Q: What does optB86b-vdW give for CsCuCoS2 [I-4m2] (+4.5% uniaxial strain along [001], other dimensions held)?
A: The density of states within about 0.2 eV of the Fermi level is 0.818 states/eV per atom, the spin polarisation near the Fermi level is -52.34 % and the largest spin moment on one atom is 1.919 μB.

Q: What does DFT-r2SCAN give for rhombohedral Hg<sub>2</sub>Mg<sub>2</sub>S<sub>3</sub>Te [R3m, no. 160]?
A: The bulk modulus is 52 GPa.

Task: estimate the DFT-PBEsol result for BaMn2F6 [P-31m] (on the lattice of SrMn2F6).
Answer: net moment 1.11 μB/atom

Task: estimate the DFT-HSE06 result for NbPt5Pd2 [I4/mmm].
Answer: calculated band gap 0.00 eV

Task: estimate the DFT-HSE06 result for tetragonal Ba<sub>2</sub>MgNRu [P4/mmm, no. 123].
Answer: elastic constant C33 261.6 GPa, elastic constant C44 23.67 GPa, Poisson's ratio (Hill average) 0.274, longitudinal speed of sound in a polycrystal 4.167 km/s, transverse speed of sound in a polycrystal 2.326 km/s and elastic Debye temperature 259.7 K

Task: estimate the DFT-PBEsol result for rhombohedral Ag<sub>3</sub>Al<sub>3</sub>Co [R3m, no. 160].
Answer: net moment 0.12 μB/atom

Task: estimate the PBEsol+DMFT result for 1T-niobium disulfide (-0.5% axial strain in the [0001] direction).
Answer: largest lasting moment of a d shell in the paramagnet 0.163 μB, largest instantaneous moment of a d shell 1.675 μB and mass enhancement of the quasiparticles 1.112

Task: estimate the DFT-HSE06 result for triclinic Ag<sub>2</sub>CuO<sub>4</sub>P [P1, no. 1].
Answer: calculated band gap 1.67 eV

Q: What does DFT-HSE06 give for cubic AuSbSn [F-43m, no. 216] (remark: doubtful)?
A: The density of states within about 0.2 eV of the Fermi level is 0.238 states/eV per atom.

Task: estimate the DFT-PBEsol result for orthorhombic PdPtV [Pmmm, no. 47].
Answer: volume 14.0 Å³/atom

Task: estimate the EAM (force field) result for hexagonal Au<sub>5</sub>Pt [P-62m, no. 189] (-2% axial strain in the [1-100] direction).
Answer: volume 17.4 Å³/atom

Q: What does DFT-PBEsol give for cubic PPtRu [F-43m, no. 216] (remark: without LO-TO splitting)?
A: The top optical phonon is 329 cm-1.

Q: What does DFT-r2SCAN give for hexagonal GeLa<sub>2</sub>SiZn<sub>2</sub> [P-6m2, no. 187]?
A: The energy of formation is -0.77 eV/atom.

Q: What does DFT-r2SCAN give for triclinic Ag<sub>2</sub>GeHgOSTe<sub>2</sub> [P1, no. 1] (+0.5% isotropic strain within the (001) plane) (remark: doubtful: it relaxed to a cell whose proportions differ from the given one's by over 8%)?
A: The energy relative to the unstrained cell is 0.091 meV/atom and the mean in-plane stress, positive in tension is 0.173 GPa.

Task: estimate the LDA+SOC result for hexagonal Mo<sub>3</sub>Se<sub>8</sub>Ta [P-6m2, no. 187] (-0.8% isotropic strain within the (0001) plane).
Answer: calculated band gap 0.00 eV

Q: What does DFT-r2SCAN give for MgScAlTe4 [I-4] (-1% uniaxial strain along [110])?
A: The hole mass (harmonic mean over directions) is 0.962 m_e, the energy relative to the unstrained cell is 0.428 meV/atom and the uniaxial stress, positive in tension is -0.385 GPa.